Simulation summary

compound	space group	system	functional	remark	result
ordered Mg0.75Zn0.25Pt	C2/m	substitutional In on the Zn site (InZn), 1 of 4 replaced	HSE06	doubtful	density of states within about 0.4 eV of the Fermi level 0.201 states/eV per atom
orthorhombic ruthenium diboride	-	(100)-oriented surface, 10.0 Å slab	PET-OMat-S (machine-learned potential)	-	surface energy 2.39 J/m²
Ti3Ni4Si4	C2/m	neutral antisite Ti on the Ni sublattice (TiNi), 33-atom supercell, referenced to the pure elements	PBEsol	-	defect formation energy 2.04 eV
Bi3InSe6	P21/m	(010) surface, 4.1 Å film	N12	doubtful: it includes the strain energy of another functional's geometry	surface energy 0.10 J/m²
Ti4InSiC2	P-6m2	(11-20) surface, 4.6 Å film	r2SCAN+SOC	-	work function 3.59 eV
Li2PbGeSe4	I-42m	(100)-oriented surface, 3.4 Å slab	PBEsol	-	surface energy 0.36 J/m²
RbH2SeI	Pmma	substitutional Cl on the I site (ClI), 12.5% Cl doping	r2SCAN	doubtful	lattice constant c 6.343 Å; mean distance from the doped site to its 2 nearest neighbours 2.447 Å
NbSe2Cl2	P-1	-	HSE06+D3	-	theoretical band gap 1.97 eV